compound, symmetry, case, functional, result
Mn3PtN (manganese platinum nitride), P-4m2, -, DFT (PBEsol), unit cell dimension a 3.851 Å; c-axis lattice parameter 3.814 Å; crystal density 10.98 g/cm3; average nearest-neighbor distance ⟨dNN⟩ 2.061 Å; min. N–1NN distance 1.907 Å; longest center-to-vertex distance in the N coordination polyhedron 1.928 Å
In2AlAsSb2, P3m1, "(0001) plane strained biaxially by +3%, remaining dimensions unchanged", DFT-LDA, energy relative to the unstrained structure 20.16 meV per atom; average in-plane stress (tensile positive) 3.353 GPa